Computed values

rubidium europium tungsten oxide (RbEuW2O8) [No. 15] by HSE06 → calculated minimum direct band gap 3.34 eV